Calculated properties

Compound  Symmetry  System  Theory  κL,c(300 K) from DFT (r2SCAN) + phonon BTE [W m-1 K-1]
tetragonal Cd4S3Te  I-42m  temperature: 300  r2SCAN+rVV10  4.42